First-principles data

Q: What does HSE06 give for ordered Zn₀.₈Hg₀.₂Te [R3m] (constrained to the Cd₄HgTe₅ lattice)?
A: The calculated smallest direct gap is 0.722 eV.

Q: What does r2SCAN+rVV10 give for Bi₂STeSe [P2/m]?
A: The mean distance from the Bi site to its 6 nearest neighbours is 2.967 Å.

Task: estimate the PBEsol result for ordered Mg₀.₅Zn₀.₅S₀.₂₅Te₀.₅Se₀.₂₅ [Pm].
Answer: volume 26 Å³ per atom

Q: What does r2SCAN+D4 give for Bi₃SbTe₆ [Pm]?
A: The energy of mixing from Sb2Te3 and Bi2Te3 in the R-3m structure is 1.653 meV/atom.

Task: estimate the LDA result for ordered Mo₀.₇₅W₀.₂₅O₃ [P1].
Answer: volume 12 Å³ per atom

Q: What does MS-PBEl give for Sc₃Au₂Zn [P4/mmm]?
A: The formation energy is -0.8 eV per atom.

Q: What does optPBE-vdW give for LuH₂Br [R-3m] (remark: without LO-TO splitting)?
A: The highest zone-center phonon is 1264 cm⁻¹.

Q: What does HSE06 give for ordered Ca₂Mg₀.₅Zn₀.₅PAs [Cm]?
A: The calculated band gap is 1.8 eV.

Q: What does HSE06 give for NbPd₂Al [P4/mmm] (under 2 GPa)?
A: The calculated band gap is 0.0 eV.

Q: What does WC give for ScZnIn₂ [P4/mmm]?
A: The volume is 20 Å³ per atom.

Task: estimate the r²SCAN result for V5Ge [Cmmm].
Answer: density of states within about 0.2 eV of the Fermi level 0.817 states/eV per atom

Task: estimate the r²SCAN result for SrGe₅Te₆ [C2/m].
Answer: volume 29 Å³ per atom

Q: What does r²SCAN give for ordered Rb₀.₅Na₀.₅MgAs [P4mm]?
A: The mean lattice thermal conductivity at 300 K is 1.602 W/(m K), the lattice thermal conductivity across the c axis at 300 K is 2.159 W/(m K), the lattice thermal conductivity along the c axis at 300 K is 0.489 W/(m K) and the mean lattice thermal conductivity at 300 K with a single isotope of each element is 1.626 W/(m K).

Task: estimate the LDA result for Pb2Zn2STe3 [Pm].
Answer: volume 28 Å³ per atom

Q: What does r²SCAN give for YScAl₂N₄ [R3m]?
A: The electron effective mass is 0.35 electron masses.

Q: What does r2SCAN+D3(BJ) give for HfSSe [P3m1]?
A: The lattice constant a is 3.690 Å, the lattice constant c is 18.13 Å, the density is 6.743 g/cm³, the mean distance to the nearest neighbour is 2.597 Å, the shortest distance from Se to its first shell of neighbours is 2.654 Å and the longest distance from Se to its first shell of neighbours is 2.667 Å.

Task: estimate the PET-OMAD-S (machine-learned potential) result for MgAg₂SnSe₄ [I-42m].
Answer: bulk modulus 50 GPa

Task: estimate the r²SCAN result for SrGdAu2Ga2 [P-3m1].
Answer: density of states within about 0.2 eV of the Fermi level 0.520 states/eV per atom, spin polarisation near the Fermi level -13.46 % and largest spin moment on one atom 7.091 μB

Q: What does PBEsol give for Mo₂Ru₃Ni [P-6m2] (under +2.25% shear between [11-20] and [1-100]) (remark: without LO-TO splitting)?
A: The highest zone-center phonon is 254 cm⁻¹.

Task: estimate the r²SCAN result for YZrNb₂Ge₂ [P4mm].
Answer: phonon-limited resistivity at 300 K 40 μΩ cm

Task: estimate the HSE06 result for ordered Cd₀.₂₅Hg₀.₂₅Zn₀.₅Te [Cm] (uniaxially strained by +2% along [100]).
Answer: longest distance from Cd to its first shell of neighbours 2.855 Å and mean transverse strain -0.507 %

Task: estimate the PBEsol result for B2 LiPd (biaxial ε_∥ = +1%, (111) plane).
Answer: lowest optical phonon at the zone centre (negative if imaginary) 380.0 cm⁻¹

Task: estimate the r²SCAN result for SrMgPd6 [P4/mmm].
Answer: resistivity from phonons at 300 K (in the basal plane) 17.36 μΩ cm, resistivity from phonons at 300 K (along c) 16.79 μΩ cm, electron-phonon coupling constant λ 0.304 and electrons' mean free path at 300 K 12.35 nm

Q: What does vdW-DF-C09 give for In₃Al₄Sb₇ [R3m]?
A: The electron effective mass is 0.04 electron masses.